Simulation summary

Al4AuAg3La2 (P-4m2) / r2SCAN / permittivity at 633 nm (ε1): -3.2 / permittivity at 633 nm (ε2): 16
ordered Ba3PBr1.5Cl0.5 (C2/m) / r2SCAN+rVV10 / permittivity at 633 nm (ε1): 3.8 / permittivity at 633 nm (ε2): 0.73